DFT results

crystal	space group	theory	computed absorption edge offset above E_g [eV]	absorption threshold for vertical transitions at α = 10 μm⁻¹ [eV]	direct-transition absorption coefficient α(589 nm) [per μm]	ideal PCE at 0.5 μm absorber thickness (direct transitions only) [%]
Ba3SrPo4	Cmmm	r²SCAN+rVV10 shifted to the HSE06 gap	0.48	2.77	0.020	10.0
Cr3Ti(PO4)6	P1	r²SCAN+U shifted to the HSE06 gap	0.02	1.22	32	32.5
AgScSnSe3	Pnma	r²SCAN+rVV10 shifted to the HSE06 gap	0.41	2.01	20	20.8
MnPt2Se6	C2/m	r²SCAN+rVV10 shifted to the HSE06 gap	0.29	1.12	46	8.8
Cs3CeSc2Te6	C2/m	r²SCAN+rVV10 shifted to the HSE06 gap	1.20	3.21	0.30	6.1
C10H8Cl3N3OS	P-1	r²SCAN+rVV10 shifted to the HSE06 gap	0.00	2.27	0.00	17.2
Rb5Te3	I4/m	r²SCAN+rVV10 shifted to the HSE06 gap	2.06	3.31	0.42	7.9
CsRbPb2As2	P3m1	r²SCAN shifted to the HSE06 gap+SOC	0.07	1.51	22	12.1